{"formula": "N₂SiZn", "sg": "P3m1", "case": "-0.5% uniaxial deformation along [0001]", "xc": "PET-OMAD-S (machine-learned potential)", "cell volume per atom [A^3/atom]": 10}
{"formula": "sodium copper vanadium fluoride Na₂CuVF₆", "sg": "P2₁/c", "xc": "PBE+U", "total magnetic moment per atom [μB/atom]": 0.2}